Al3BP3Sb (P3m1, #156) by r2SCAN -> density 3.142 g/cm³, mean distance to the nearest neighbour 2.324 Å, lattice constant a 3.812 Å, lattice constant c 12.87 Å, mean distance from the Al site to its 4 nearest neighbours 2.401 Å
Ba2La2AgAuSe2Te4 (Amm2), on the lattice of Ba2Y2AgAuSe2Te4 by HSE06 -> theoretical band gap 1.26 eV
Hf3TaCN3 (Pmmm) by PBEsol -> energy of formation -1.48 eV per atom
Ti3RuCu4 (P4/mmm, #123) by MACE-MPA-0 (machine-learned potential) -> elastic constant C44 63.71 GPa, Poisson's ratio (Hill average) 0.339, longitudinal speed of sound in a polycrystal 5.500 km/s, transverse speed of sound in a polycrystal 2.718 km/s, elastic Debye temperature 378.7 K
Al2GeSe (I-42d, #122) by EV93 -> hole mass (harmonic mean over directions) 0.561 m_e
BNbO4 (F-43m, #216) by MACE-MPA-0 (machine-learned potential) -> shear modulus (Hill average) 29.98 GPa, Young's modulus (Hill average) 83.13 GPa, elastic constant C11 145.1 GPa, elastic constant C12 110.5 GPa, elastic constant C44 43.35 GPa, Poisson's ratio (Hill average) 0.387
In3Al2As5 (R3m, #160), at 1 GPa by PBEsol (remark: without LO-TO splitting) -> top optical phonon 364 cm⁻¹
Ba2ZnO3 (Pnma, #62) by MACE-MPA-0+D3(BJ) (machine-learned potential) (remark: without LO-TO splitting) -> top optical phonon 465 cm⁻¹